Calculated properties

## HfNpNa2N4 (space group P2/m)
DFT (r2SCAN) results
ratio of bulk modulus to shear modulus: 1.81
longitudinal sound velocity: 4.99 km s⁻¹
shear wave velocity: 2.82 km s⁻¹
mean sound velocity vm: 3.14 km s⁻¹
Debye temp.: 392 K
minimum lattice thermal conductivity κ_min: 1.0 W/(m K)

## RbSi3BO8 (space group C2)
DFT (r2SCAN) results
theoretical smallest direct gap: 6.00 eV